Simulation summary

formula, symmetry, system, theory, remark, density of states within about 0.4 eV of the Fermi energy [states/eV per atom]
NiAl8MoTiTa, P3m1, -, LDA, -, 0.440
NbTi7N8, R-3m, -, r2SCAN, -, 0.414
B5N4As, Imm2, "Zn at the B position (next to 3 N), sublattice concentration 1/25", GFN1-xTB (tight binding), doubtful: the cell isn't fully relaxed, 0.043
SnLa2CaN, P2/m, "S at the N position, sublattice concentration 1/6", r²SCAN-L, -, 0.573